Crystal  Space group  Functional  Remark  Calculated bandgap energy [eV]  observed
KLaP2Se6  P21/c  DD-r2SCANH with spin-orbit coupling  -  3.4  -
triclinic Ca6La6ScGa6Al6Hf6SbO48  P1, #1  r²SCAN  -  3.1  -
rhombohedral BiSn4PTe4  R3m, #160  HSE06  without spin-orbit coupling  0.1  -
Cs4HgGa12Sb6P4  I-42m  HSE06  -  1.2  -
orthorhombic SiTe  Cmc21, #36  HSE06  -  1.0  SiTe (amorphous): optical gap 1.24 eV (mobility edge to mobility edge transition, pump-probe reflectivity)
orthorhombic ZnGe2O5  Pmma, #51  HSE06  -  3.5  -
tetragonal Ta2VO6  P42/mnm, #136  HSE06  -  1.6  -
hexagonal Sc3BiSb2  P63/mmc, #194  r²SCAN  -  0.0  -